Simulation summary

At the r2SCAN meta-GGA level, Re at an interstitial site (Re_i) in N5 Ta4 (I4/m, no. 87) shows a Bader charge on Re of 1.01 e, a μ(Re) of 0 μ_B, an Ω_rel of 6.1 Å³ and a shortest Re-N interatomic distance of 2.15 angstrom.
According to r2SCAN meta-GGA, Re diffusing interstitially in niobium carbide (Fm-3m, no. 225) has a Bader charge of Re in the lowest-energy configuration of 0.50 e, a magnetic moment of the rhenium atom in the minimum-energy configuration of 0 μ_B, a ground-state relaxation volume of 26.1 Å³, a shortest Re-C distance in the lowest-energy state of 1.96 angstrom and a shortest Re-Nb distance in the lowest-energy state of 2.25 angstrom.
According to r2SCAN meta-GGA, Re on Si's site in ZrSi2 (Cmcm) (the lowest of the inequivalent sites) has a Bader charge on Re of -0.82 e, a μ(Re) of 0 μ_B, an Ω_rel of 4.3 Å³, a shortest Re-Si interatomic distance of 2.60 angstrom and a shortest Re-Zr interatomic distance of 2.74 angstrom.
According to r2SCAN meta-GGA, Re at an interstitial site (Re_i) in cobalt disilicide (Fm-3m, no. 225) has a Bader charge on Re of -0.68 e, a μ(Re) of 0 μ_B, an Ω_rel of 11.5 Å³, a shortest Re-Si interatomic distance of 2.46 angstrom and a shortest Re-Co interatomic distance of 2.65 angstrom.
At the r2SCAN meta-GGA level, Re diffusing interstitially in zirconium carbide (Fm-3m, no. 225) shows a Bader charge of Re in the lowest-energy configuration of 0.79 e, a magnetic moment of the rhenium atom in the minimum-energy configuration of 0 μ_B, a ground-state relaxation volume of 28.6 Å³, a shortest Re-C distance in the lowest-energy state of 1.96 angstrom and a shortest Re-Zr distance in the lowest-energy state of 2.51 angstrom.
According to r2SCAN meta-GGA, Re diffusing interstitially in nickel disilicide (Fm-3m, no. 225) has a Bader charge on Re at the saddle point of -1.08 e, a transition-state rhenium magnetic moment of 0.36 μ_B, a relaxation volume ΔV_rel at the transition state of 24.9 Å³, a nearest rhenium-silicon distance at the transition state of 2.27 angstrom and a nearest rhenium-nickel distance at the transition state of 2.58 angstrom.
According to r2SCAN meta-GGA, Re migration by the interstitial mechanism in W2N (I41/amd) has a Bader charge on Re at the saddle point of -0.05 e, a transition-state rhenium magnetic moment of 0 μ_B, a relaxation volume ΔV_rel at the transition state of 26.8 Å³, a nearest rhenium-nitrogen distance at the transition state of 2.14 angstrom and a nearest rhenium-tungsten distance at the transition state of 2.30 angstrom.
According to r2SCAN meta-GGA, interstitial Re in Nb4N3 (I4/mmm) has a Bader charge on Re of -0.49 e, a μ(Re) of 0 μ_B, an Ω_rel of 18.4 Å³, a shortest Re-N interatomic distance of 2.30 angstrom and a shortest Re-Nb interatomic distance of 2.36 angstrom.
According to r2SCAN meta-GGA, vacancy-assisted Re migration in tungsten (Pm-3n, no. 223) (W-site substitutional–vacancy pair, vacancy also on the W site) has a Bader charge of Re in the lowest-energy configuration of -0.92 e, a magnetic moment of the rhenium atom in the minimum-energy configuration of 0 μ_B, a ground-state relaxation volume of -8.0 Å³ and a shortest Re-W distance in the lowest-energy state of 2.71 angstrom.
At the r2SCAN meta-GGA level, an extra Re atom in amorphous Ru50Ti50 (relaxed from the largest voids, mean over sites) (remark: a learned potential made the glass) shows a Bader charge of Re at its equilibrium site of -0.90 e, a volume enclosed by the zero-flux surfaces around Re at its equilibrium site of 19.9 Å³, a magnetic moment of Re at its equilibrium site of 0 μ_B and a nearest-neighbor distance of Re in the relaxed structure of 2.41 angstrom.
At the r2SCAN meta-GGA level, vacancy-assisted Re migration in tungsten disilicide (I4/mmm, no. 139) (W-site substitutional–vacancy pair, vacancy also on the W site) (remark: a structure wasn't relaxed in its final electronic state) shows a Bader charge of Re in the lowest-energy configuration of -0.68 e, a magnetic moment of the rhenium atom in the minimum-energy configuration of 0 μ_B, a ground-state relaxation volume of -4.4 Å³, a shortest Re-Si distance in the lowest-energy state of 2.59 angstrom and a shortest Re-W distance in the lowest-energy state of 3.19 angstrom.
According to r2SCAN meta-GGA, an added Re atom in a-Ti35Al15N50 (relaxed from the largest voids, site-averaged) (remark: a learned potential made the glass) has an atoms-in-molecules (AIM) charge on Re at the saddle of the easiest diffusion jump of 0.00 e, a Bader atomic volume of Re at the saddle point of the lowest-barrier jump of 20.1 Å³, a magnetic moment on Re at the transition state for the lowest-energy-barrier hop of 0.1 μ_B and a distance from Re to its nearest atom at the easiest hop's saddle of 2.01 angstrom.
At the r2SCAN meta-GGA level, Re migration by the interstitial mechanism in Mo2C (Pbcn) (axes a < c < b) shows a Bader charge on Re at the saddle point of -0.03 e, a transition-state rhenium magnetic moment of 0 μ_B, a relaxation volume ΔV_rel at the transition state of 17.3 Å³, a nearest rhenium-carbon distance at the transition state of 2.19 angstrom and a nearest rhenium-molybdenum distance at the transition state of 2.34 angstrom.